Q: What does HISS give for AuSrBa4 (110) (No. 11) (10.6 Å film) (remark: doubtful: it includes the strain energy of another functional's geometry)?
A: The γ_surf is 0.27 J/m2.

Task: estimate the PBEsol result for HgCuAgSiS4 (100) (No. 82) (13.8 Å film).
Answer: γ_surf 0.65 J/m2

Q: What does r2SCAN+SOC give for Cu8Au (100) (No. 139) (11.6 Å film) (remark: doubtful: it includes the strain energy of another functional's geometry)?
A: The γ_surf is 1.70 J/m2.

Task: estimate the HSE06 result for AgAuSr (11-20) (No. 187) (4.7 Å film) (remark: doubtful: it includes the strain energy of another functional's geometry).
Answer: γ_surf 0.73 J/m2